Calculated properties

rev-vdW-DF2 run on Co1 H2 O2 (P3̄m1, trigonal) finished: density = 4.000 g/cm3, average nearest-neighbor distance ⟨dNN⟩ = 1.202 Å, a-axis lattice constant = 3.118 Å, unit-cell parameter c = 4.583 Å, average distance from the Co site to its 6 nearest neighbors = 2.092 Å [experiment: density 3.81 g/cm³ (β, C6 type), a = 3.17, c = 4.64 Å (CdI2 type (C6))]
PET-OMAD-S (machine-learned potential) run on Br1 I2 K3 (Imm2, orthorhombic) (remark: without LO-TO splitting) finished: highest Γ-point phonon frequency = 121 cm^-1